Relaxed structures from a DFT study of W on Si's site at the C core of the 90° Shockley partial in SiC (F-43m)

They can include metastable forms and reference structures, such as a clean host or a free molecule. Learned potentials proposed many of the starting structures, and made any amorphous part.

The defect in the dipole's cell (C288Si287W, charge +1, net moment 1 μB), relaxed in r2SCAN:
576
Lattice="15.0888 -15.1411 0.0158 16.9147 15.1411 -0.0209 0 0 12.3218" pbc="T T T"
Si 17.454 -12.285 0.012
Si 13.833 -9.778 0.009
C 8.44 -7.873 0.015
C 13.821 -7.883 0.006
Si 15.608 -7.254 0.007
C 15.648 -5.362 0.006
C 20.929 -5.384 0.009
Si 22.702 -4.803 0.028
Si 6.599 -4.688 0.011
Si 17.436 -4.734 0.005
C 22.764 -2.913 0.039
C 27.845 -2.931 0.015
C 6.523 -2.8 0.006
C 12.199 -2.822 0.001
C 17.548 -2.842 0.002
Si 2.871 -2.192 0.011
Si 14.038 -2.197 0.003
C 2.609 -0.306 0.032
C 14.299 -0.314 0.004
Si 0.805 0.323 0.004
Si 6.047 0.362 0.018
C 27.237 2.149 0
C 16.278 2.212 -0.001
Si 18.074 2.848 -0.004
Si 12.823 2.895 0.001
C 18.151 4.737 0.001
C 23.537 4.715 0.03
C 12.866 4.76 0.006
Si 25.348 5.348 0.006
Si 14.628 5.374 0.003
Si 19.943 5.365 0.005
C 9.339 7.235 -0.002
C 14.636 7.252 0.006
C 19.964 7.26 0.001
Si 11.104 7.839 0.02
Si 16.398 7.888 0
Si 21.751 7.9 0.006
C 11.083 9.703 0.047
C 16.361 9.774 -0.004
C 21.728 9.797 -0.004
Si 12.83 10.34 0.009
Si 18.125 10.412 -0.007
C 18.027 12.3 -0.015
Si 14.468 12.903 -0.016
Si 10.915 0.498 0.139
Si 23.496 2.812 0.088
Si 24.533 -2.357 0.18
C 25.119 -0.537 0.726
Si 8.813 0.503 1.167
C 9.411 -2.73 1.449
C 26.625 -0.519 1.376
C 13.041 -12.937 1.544
Si 14.809 -12.295 1.549
C 14.733 -10.406 1.548
C 20.027 -10.368 1.531
Si 16.503 -9.772 1.548
C 11.129 -7.884 1.546
C 16.49 -7.885 1.546
C 21.775 -7.886 1.539
Si 12.93 -7.251 1.548
Si 18.26 -7.252 1.545
C 12.968 -5.351 1.548
C 18.294 -5.369 1.545
C 7.549 -5.291 1.547
Si 20.067 -4.758 1.549
Si 9.368 -4.656 1.508
Si 14.774 -4.729 1.547
C 20.154 -2.87 1.544
C 14.884 -2.836 1.548
Si 11.341 -2.151 1.527
Si 16.7 -2.204 1.541
C 22.178 -0.386 1.499
C 16.941 -0.317 1.528
Si 18.759 0.316 1.507
Si 30.167 0.31 1.512
C 3.255 2.23 1.533
C 13.647 2.217 1.542
C 18.954 2.204 1.532
C 8.446 2.316 1.466
Si 15.423 2.849 1.542
Si 20.777 2.818 1.544
Si 4.979 2.903 1.517
Si 10.198 2.942 1.526
C 15.494 4.735 1.543
C 20.84 4.719 1.543
C 26.238 4.671 1.537
C 10.218 4.791 1.539
Si 6.694 5.397 1.508
Si 11.988 5.373 1.545
Si 17.271 5.371 1.541
C 17.288 7.261 1.541
C 22.662 7.266 1.549
Si 13.748 7.865 1.548
Si 19.067 7.897 1.54
C 19.038 9.791 1.536
Si 15.462 10.392 1.537
Si 20.818 10.438 1.535
C 15.369 12.279 1.525
Si 17.107 12.931 1.523
C 16.879 14.822 1.517
Si 11.129 -9.799 1.552
Si 23.546 -7.304 1.553
Si 7.543 -7.22 1.559
C 23.545 -5.454 1.563
Si 25.297 -4.859 1.628
C 3.821 -2.808 1.555
Si 26.985 -2.355 1.576
Si 21.926 -2.281 1.563
Si 5.608 -2.14 1.568
C 5.331 -0.255 1.613
C 11.759 -0.3 1.59
Si 3.476 0.345 1.564
Si 13.502 0.327 1.56
C 24.373 2.112 1.643
Si 26.264 2.737 1.556
Si 22.643 5.352 1.573
C 11.989 7.236 1.557
C 13.715 9.741 1.551
C 25.279 -3.016 1.723
Si 23.918 0.222 1.906
C 9.093 -0.276 2.895
Si 8.602 -2.102 3.022
C 29.288 -0.339 3.02
Si 21.336 0.27 3.028
Si 27.427 0.256 2.982
Si 7.575 2.944 3.015
C 7.577 4.799 3.043
C 15.708 -12.926 3.088
Si 17.46 -12.286 3.092
C 12.047 -10.421 3.088
C 17.391 -10.402 3.087
Si 13.832 -9.781 3.087
Si 19.147 -9.762 3.082
C 8.44 -7.878 3.094
C 13.822 -7.886 3.086
C 19.13 -7.889 3.084
Si 15.607 -7.256 3.086
Si 20.894 -7.278 3.082
Si 10.236 -7.226 3.083
C 15.647 -5.366 3.085
C 20.905 -5.418 3.087
C 10.257 -5.299 3.071
Si 22.671 -4.853 3.095
Si 12.083 -4.702 3.087
Si 17.432 -4.736 3.085
Si 6.651 -4.63 3.093
C 22.681 -3.023 3.093
C 27.861 -2.92 3.114
C 12.168 -2.805 3.097
C 17.538 -2.847 3.082
C 6.644 -2.665 3.092
Si 2.864 -2.194 3.088
Si 14.027 -2.191 3.092
Si 19.325 -2.225 3.081
C 2.617 -0.304 3.087
C 14.3 -0.309 3.113
C 19.548 -0.334 3.06
Si 0.817 0.324 3.071
Si 10.866 0.345 3.093
Si 16.104 0.324 3.088
C 11.014 2.234 3.061
C 16.283 2.211 3.08
C 21.653 2.16 3.095
C 27.24 2.159 3.062
C 5.819 2.351 3.069
Si 12.789 2.85 3.077
Si 18.078 2.845 3.077
Si 29.03 2.822 3.06
C 12.846 4.73 3.084
C 18.155 4.738 3.079
C 23.541 4.689 3.124
Si 25.349 5.337 3.086
Si 9.341 5.392 3.075
Si 14.617 5.359 3.083
Si 19.948 5.368 3.083
C 9.338 7.246 3.084
C 14.629 7.24 3.086
C 19.973 7.271 3.079
Si 11.109 7.834 3.103
Si 16.394 7.882 3.081
Si 21.766 7.918 3.084
C 11.096 9.687 3.131
C 16.359 9.77 3.077
C 21.759 9.838 3.075
Si 12.833 10.344 3.1
Si 18.122 10.41 3.074
C 18.023 12.298 3.065
Si 14.473 12.912 3.062
Si 6.01 0.501 3.216
Si 23.524 2.767 3.182
Si 24.362 -2.356 3.266
C 23.838 -0.517 3.747
Si 8.104 0.509 4.251
C 22.305 -0.502 4.411
C 13.033 -12.938 4.623
Si 14.805 -12.299 4.628
C 14.731 -10.409 4.629
C 20.026 -10.364 4.631
Si 11.148 -9.776 4.628
Si 16.502 -9.774 4.628
C 11.139 -7.87 4.622
C 16.487 -7.887 4.627
C 21.777 -7.883 4.622
Si 18.258 -7.256 4.624
Si 23.546 -7.291 4.638
Si 7.541 -7.223 4.635
Si 12.936 -7.246 4.625
C 12.973 -5.351 4.622
C 18.288 -5.376 4.625
C 23.547 -5.434 4.646
C 7.548 -5.295 4.632
Si 20.06 -4.77 4.624
Si 9.365 -4.659 4.623
Si 14.777 -4.729 4.625
C 20.138 -2.893 4.623
C 3.803 -2.826 4.623
C 14.889 -2.841 4.625
C 9.404 -2.732 4.62
Si 21.906 -2.332 4.613
Si 26.968 -2.281 4.634
Si 16.7 -2.205 4.623
Si 5.573 -2.141 4.629
C 26.744 -0.385 4.553
C 16.942 -0.319 4.624
Si 3.413 0.337 4.647
Si 18.739 0.318 4.606
Si 30.158 0.309 4.576
C 3.248 2.23 4.622
C 13.636 2.218 4.622
C 18.945 2.207 4.618
C 8.435 2.319 4.55
Si 15.42 2.845 4.619
Si 20.766 2.828 4.619
Si 26.338 2.813 4.633
Si 4.974 2.909 4.621
Si 10.192 2.897 4.599
C 15.491 4.732 4.622
C 20.835 4.727 4.624
C 26.276 4.716 4.619
C 10.214 4.762 4.61
Si 6.696 5.396 4.594
Si 11.983 5.361 4.626
Si 17.269 5.367 4.62
Si 22.64 5.354 4.642
C 11.989 7.226 4.638
C 17.287 7.257 4.62
C 22.66 7.269 4.626
Si 13.749 7.858 4.629
Si 19.065 7.893 4.619
C 13.72 9.732 4.631
C 19.034 9.785 4.614
Si 15.464 10.393 4.618
Si 20.811 10.43 4.613
C 15.373 12.284 4.607
Si 17.111 12.933 4.604
C 16.888 14.825 4.588
Si 25.305 -4.839 4.68
C 25.285 -2.984 4.733
Si 11.298 -2.153 4.652
C 5.158 -0.28 4.683
C 11.579 -0.27 4.696
Si 13.44 0.338 4.65
C 24.556 2.145 4.731
Si 25.002 0.259 4.939
C 7.822 -0.283 5.962
Si 21.502 0.267 6.042
Si 8.319 -2.135 6.093
C 19.637 -0.336 6.105
C 29.359 -0.341 6.13
Si 27.57 0.263 6.087
C 21.684 2.166 6.133
C 5.87 2.256 6.145
Si 7.585 2.931 6.103
C 7.576 4.787 6.129
Si 9.342 5.38 6.148
C 18.028 12.301 6.149
Si 14.474 12.905 6.145
C 15.703 -12.926 6.172
Si 17.454 -12.285 6.173
C 12.05 -10.412 6.17
C 17.391 -10.397 6.169
Si 13.835 -9.776 6.17
Si 19.145 -9.744 6.163
C 8.441 -7.874 6.175
C 13.822 -7.882 6.167
C 19.135 -7.87 6.164
Si 15.608 -7.254 6.167
Si 20.905 -7.259 6.162
Si 10.241 -7.234 6.163
C 15.647 -5.363 6.167
C 20.928 -5.383 6.168
C 10.273 -5.324 6.151
Si 22.701 -4.794 6.182
Si 6.599 -4.687 6.171
Si 12.093 -4.713 6.163
Si 17.433 -4.735 6.165
C 22.757 -2.903 6.183
C 27.85 -2.924 6.169
C 6.522 -2.799 6.167
C 12.199 -2.822 6.163
C 17.543 -2.844 6.164
Si 2.872 -2.191 6.174
Si 14.038 -2.197 6.166
Si 19.338 -2.221 6.154
C 2.609 -0.306 6.196
C 14.301 -0.315 6.168
Si 0.806 0.323 6.169
Si 16.1 0.323 6.158
Si 6.047 0.362 6.179
C 16.278 2.211 6.161
C 27.262 2.159 6.165
C 11.07 2.343 6.154
Si 18.075 2.846 6.156
Si 23.534 2.776 6.203
Si 29.042 2.833 6.153
Si 12.823 2.894 6.162
C 18.15 4.736 6.161
C 23.543 4.697 6.179
C 12.867 4.759 6.167
Si 25.349 5.343 6.159
Si 14.628 5.374 6.165
Si 19.942 5.364 6.161
C 9.34 7.236 6.158
C 14.636 7.251 6.168
C 19.963 7.26 6.161
Si 11.106 7.838 6.177
Si 16.399 7.888 6.162
Si 21.75 7.902 6.162
C 11.087 9.7 6.201
C 16.362 9.775 6.159
C 21.727 9.799 6.154
Si 12.831 10.345 6.166
Si 18.126 10.412 6.155
Si 24.527 -2.336 6.313
Si 10.915 0.498 6.3
C 25.068 -0.512 6.731
Si 8.813 0.503 7.327
C 26.583 -0.503 7.476
C 9.412 -2.729 7.61
C 22.177 -0.37 7.642
C 8.446 2.316 7.627
C 13.045 -12.935 7.708
Si 14.81 -12.294 7.712
C 14.734 -10.406 7.71
C 20.027 -10.368 7.692
Si 11.131 -9.797 7.71
Si 16.504 -9.771 7.709
C 11.129 -7.882 7.707
C 16.49 -7.884 7.707
C 21.774 -7.885 7.7
Si 12.931 -7.25 7.708
Si 18.261 -7.252 7.705
Si 23.545 -7.303 7.711
Si 7.543 -7.218 7.715
C 23.543 -5.453 7.719
C 18.294 -5.368 7.705
C 7.549 -5.289 7.707
C 12.969 -5.35 7.709
Si 20.068 -4.756 7.706
Si 9.369 -4.655 7.668
Si 14.776 -4.728 7.709
C 20.156 -2.867 7.701
C 3.821 -2.808 7.717
C 14.887 -2.835 7.712
Si 21.927 -2.273 7.709
Si 26.973 -2.34 7.711
Si 16.705 -2.203 7.705
Si 5.608 -2.14 7.729
Si 11.341 -2.15 7.689
C 16.953 -0.317 7.695
Si 3.476 0.345 7.726
Si 13.503 0.327 7.722
Si 18.778 0.314 7.667
Si 30.162 0.312 7.679
C 3.256 2.23 7.695
C 13.648 2.218 7.703
C 18.96 2.203 7.691
Si 26.267 2.741 7.702
Si 15.423 2.849 7.703
Si 20.783 2.819 7.684
Si 4.979 2.903 7.678
Si 10.198 2.942 7.686
C 15.494 4.735 7.704
C 20.841 4.721 7.698
C 26.239 4.674 7.696
C 10.218 4.791 7.7
Si 6.694 5.397 7.669
Si 11.988 5.374 7.706
Si 17.271 5.371 7.702
Si 22.642 5.36 7.709
C 11.989 7.236 7.717
C 17.289 7.261 7.702
C 22.661 7.272 7.702
Si 13.747 7.866 7.709
Si 19.067 7.897 7.7
C 13.714 9.744 7.711
C 19.038 9.791 7.697
Si 15.462 10.393 7.699
Si 20.818 10.438 7.695
C 15.367 12.28 7.689
Si 17.106 12.931 7.687
C 16.876 14.822 7.685
Si 25.299 -4.867 7.772
C 25.278 -3.024 7.844
C 5.332 -0.255 7.775
C 11.76 -0.299 7.752
C 24.371 2.127 7.796
Si 23.934 0.258 7.929
C 9.092 -0.276 9.056
Si 27.366 0.254 9.133
C 12.044 -10.421 9.248
C 17.391 -10.402 9.248
Si 13.832 -9.78 9.248
Si 19.146 -9.762 9.243
C 13.823 -7.886 9.247
C 19.13 -7.889 9.245
Si 15.609 -7.255 9.247
Si 20.893 -7.28 9.242
Si 10.237 -7.222 9.243
C 15.651 -5.364 9.247
C 20.902 -5.419 9.247
C 10.259 -5.297 9.231
Si 12.084 -4.701 9.248
Si 17.437 -4.733 9.246
C 22.677 -3.028 9.249
C 17.55 -2.843 9.246
Si 19.343 -2.221 9.243
Si 8.602 -2.101 9.183
C 2.617 -0.305 9.25
C 19.59 -0.329 9.233
C 29.254 -0.338 9.182
Si 0.816 0.324 9.234
Si 16.11 0.325 9.25
Si 21.384 0.295 9.184
C 11.014 2.235 9.222
C 16.286 2.212 9.24
C 27.228 2.16 9.222
C 5.819 2.351 9.23
Si 18.082 2.846 9.234
Si 29.029 2.82 9.219
Si 7.575 2.944 9.176
Si 12.788 2.851 9.238
C 12.846 4.731 9.245
C 18.157 4.738 9.239
C 7.577 4.799 9.204
Si 25.347 5.349 9.236
Si 9.34 5.392 9.235
Si 14.617 5.36 9.244
Si 19.95 5.368 9.24
C 9.337 7.246 9.244
C 14.628 7.241 9.247
C 19.975 7.271 9.239
Si 16.394 7.882 9.242
Si 21.767 7.919 9.242
C 16.358 9.77 9.239
C 21.76 9.838 9.235
Si 18.122 10.409 9.235
C 18.022 12.298 9.227
Si 14.462 12.913 9.221
C 15.708 -12.926 9.251
Si 17.46 -12.286 9.254
C 8.441 -7.872 9.254
Si 22.666 -4.862 9.253
Si 6.651 -4.629 9.253
C 27.845 -2.911 9.264
C 12.169 -2.804 9.258
C 6.645 -2.664 9.253
Si 2.863 -2.194 9.251
Si 14.029 -2.19 9.253
C 14.304 -0.308 9.274
Si 10.865 0.346 9.254
C 21.654 2.18 9.253
Si 23.49 2.831 9.288
C 23.531 4.725 9.264
Si 11.107 7.835 9.262
C 11.091 9.689 9.287
Si 12.828 10.346 9.255
Si 24.384 -2.433 9.372
Si 6.011 0.501 9.377
C 23.939 -0.599 9.679
Si 8.104 0.509 10.412
C 22.399 -0.479 10.601
C 26.677 -0.416 10.73
Si 30.141 0.309 10.734
C 8.436 2.319 10.711
C 16.877 14.825 10.747
C 13.028 -12.939 10.783
Si 14.804 -12.299 10.789
C 14.729 -10.409 10.789
C 20.026 -10.365 10.792
Si 11.15 -9.773 10.788
Si 16.501 -9.774 10.789
C 11.138 -7.869 10.783
C 16.488 -7.886 10.788
C 21.775 -7.884 10.783
Si 18.26 -7.254 10.785
Si 23.545 -7.295 10.799
Si 7.542 -7.22 10.796
Si 12.937 -7.245 10.786
C 12.975 -5.35 10.783
C 18.294 -5.371 10.787
C 23.542 -5.438 10.807
C 7.549 -5.294 10.793
Si 25.301 -4.851 10.844
Si 20.069 -4.765 10.787
Si 9.366 -4.658 10.784
Si 14.779 -4.728 10.786
C 20.163 -2.879 10.787
C 3.804 -2.827 10.785
C 14.893 -2.839 10.786
C 9.404 -2.732 10.781
Si 21.945 -2.335 10.79
Si 26.964 -2.302 10.801
Si 11.298 -2.153 10.813
Si 16.706 -2.203 10.784
Si 5.573 -2.141 10.79
C 5.159 -0.281 10.844
C 16.952 -0.316 10.784
Si 3.414 0.336 10.808
Si 13.439 0.339 10.809
Si 18.752 0.321 10.767
C 3.249 2.229 10.784
C 13.636 2.22 10.783
C 18.948 2.21 10.779
C 24.479 2.283 10.848
Si 15.421 2.846 10.779
Si 20.761 2.836 10.781
Si 26.349 2.831 10.782
Si 4.975 2.908 10.782
Si 10.192 2.897 10.76
C 15.492 4.733 10.783
C 20.835 4.731 10.786
C 26.27 4.725 10.778
C 10.214 4.763 10.771
Si 6.696 5.395 10.755
Si 11.982 5.363 10.787
Si 17.271 5.367 10.78
Si 22.636 5.366 10.801
C 11.987 7.229 10.799
C 17.288 7.257 10.781
C 22.66 7.274 10.788
Si 13.747 7.86 10.788
Si 19.066 7.892 10.78
C 13.715 9.736 10.789
C 19.034 9.784 10.774
Si 15.461 10.393 10.778
Si 20.812 10.428 10.774
C 15.365 12.285 10.765
Si 17.106 12.932 10.764
C 25.274 -2.991 10.891
C 11.579 -0.269 10.856
W 24.742 0.325 11.168
C 7.823 -0.283 12.123
C 15.702 -12.926 12.331
C 12.045 -10.417 12.33
C 17.39 -10.397 12.33
Si 19.145 -9.745 12.324
C 19.135 -7.87 12.326
Si 20.905 -7.26 12.324
Si 10.241 -7.233 12.325
C 10.273 -5.324 12.312
Si 12.093 -4.713 12.324
Si 19.345 -2.22 12.319
Si 8.319 -2.135 12.255
C 19.644 -0.332 12.27
C 29.34 -0.341 12.285
Si 27.534 0.244 12.267
Si 16.097 0.324 12.314
Si 21.504 0.279 12.251
C 21.672 2.172 12.303
C 5.87 2.256 12.306
C 11.07 2.343 12.315
Si 29.035 2.827 12.313
Si 7.585 2.931 12.264
C 7.576 4.787 12.29
Si 9.342 5.38 12.31
